When Ta3VN4 (P-6m2) is calculated with SG4, the C<sub>44</sub> is 248.1 GPa, the Poisson's ratio (Hill) is 0.213, the v<sub>L</sub> (polycrystal) is 7.224 km s⁻¹, the v<sub>t</sub> (polycrystal) is 4.364 km s⁻¹ and the Debye temperature Θ<sub>D</sub> from the average sound velocity is 663.8 K.
We ran SevenNet-0 (machine-learned potential) on NiCuSn<sub>6</sub> intermetallic (R-3, rhombohedral) and found that its C<sub>44</sub> is 3.39 GPa, its Poisson's ratio (Hill) is 0.469, its v<sub>L</sub> (polycrystal) is 2.928 km s⁻¹, its v<sub>t</sub> (polycrystal) is 0.705 km s⁻¹ and its Debye temperature Θ<sub>D</sub> from the average sound velocity is 83.64 K.
We ran PET-OMat-S (machine-learned potential) on titanium rhodium nickel antimonide (Ti<sub>2</sub>RhNiSb<sub>2</sub>) (R3m, rhombohedral) and found that its C<sub>44</sub> is 52.48 GPa, its Poisson's ratio (Hill) is 0.313, its v<sub>L</sub> (polycrystal) is 5.147 km s⁻¹, its v<sub>t</sub> (polycrystal) is 2.687 km s⁻¹ and its Debye temperature Θ<sub>D</sub> from the average sound velocity is 338.5 K.
We ran EAM (force field) on Ag<sub>8</sub>Al intermetallic (I4/mmm, tetragonal) and found that its C<sub>44</sub> is 44.56 GPa, its highest Γ-point phonon frequency of the simulation cell is 215.2 cm^-1, its Poisson's ratio (Hill) is 0.364, its v<sub>L</sub> (polycrystal) is 3.802 km s⁻¹, its v<sub>t</sub> (polycrystal) is 1.756 km s⁻¹ and its Debye temperature Θ<sub>D</sub> from the average sound velocity is 229.1 K.
We ran SevenNet-0 (machine-learned potential) on ruthenium thallium fluoride (RuTlF<sub>6</sub>) (R-3m, rhombohedral) and found that its C<sub>44</sub> is 4.47 GPa, its Poisson's ratio (Hill) is 0.342, its v<sub>L</sub> (polycrystal) is 2.289 km s⁻¹, its v<sub>t</sub> (polycrystal) is 1.122 km s⁻¹ and its Debye temperature Θ<sub>D</sub> from the average sound velocity is 146.4 K.
When Ag<sub>2</sub>AlBO<sub>4</sub> (I-4, tetragonal) is calculated with MACE-MPA-0 (machine-learned potential), the C<sub>44</sub> is 50.22 GPa, the Poisson's ratio (Hill) is 0.362, the v<sub>L</sub> (polycrystal) is 5.677 km s⁻¹, the v<sub>t</sub> (polycrystal) is 2.643 km s⁻¹ and the Debye temperature Θ<sub>D</sub> from the average sound velocity is 394.8 K.
When alpha-TeO2 (P41212) is calculated with DFT (r2SCAN), the C<sub>44</sub> is 26.72 GPa and the Poisson's ratio (Hill) is 0.298. Measurements on it find a C44 of 26.5 GPa (tetragonal, single crystal, 298 K) and a Poisson's ratio of 0.33.
We ran EAM (force field) on Pt<sub>2</sub>AuCuPd<sub>4</sub> intermetallic (I4/mmm, tetragonal) and found that its C<sub>44</sub> is 77.74 GPa, its highest Γ-point phonon frequency of the simulation cell is 217.5 cm^-1, its energy of mixing ΔE<sub>mix</sub> (reference states: Pt<sub>2</sub>AuCu<sub>5</sub> and Pt<sub>2</sub>AuPd<sub>5</sub>, both in space group I4/mmm) is 2.013 meV per atom, its Poisson's ratio (Hill) is 0.381, its v<sub>L</sub> (polycrystal) is 4.371 km s⁻¹ and its v<sub>t</sub> (polycrystal) is 1.919 km s⁻¹.
We ran PET-OMat-S (machine-learned potential) on barium zinc antimonide (BaZn<sub>2</sub>Sb<sub>2</sub>) (P4/nmm, tetragonal) and found that its C<sub>44</sub> is 17.28 GPa, its Poisson's ratio (Hill) is 0.360, its v<sub>L</sub> (polycrystal) is 3.147 km s⁻¹, its v<sub>t</sub> (polycrystal) is 1.470 km s⁻¹ and its Debye temperature Θ<sub>D</sub> from the average sound velocity is 163.4 K.
We ran DFT (PBEsol) on cesium lead fluoride (CsPb<sub>2</sub>F<sub>5</sub>) (I4/mmm, tetragonal) and found that its C<sub>44</sub> is -1.79 GPa.
We ran DFT (PBEsol) on cesium manganese indium chloride (CsMnInCl<sub>6</sub>) (P312, trigonal) and found that its C<sub>44</sub> is 6.35 GPa, its largest local magnetic moment (spin contribution) is 4.435 μ_B, its Poisson's ratio (Hill) is 0.326, its v<sub>L</sub> (polycrystal) is 2.978 km s⁻¹, its v<sub>t</sub> (polycrystal) is 1.513 km s⁻¹ and its Debye temperature Θ<sub>D</sub> from the average sound velocity is 159.4 K.
We ran SevenNet-0 (machine-learned potential) on Mo<sub>4</sub>Ni<sub>3</sub> intermetallic (P6/mmm, hexagonal) and found that its C<sub>44</sub> is 56.69 GPa and its Poisson's ratio (Hill) is 0.363.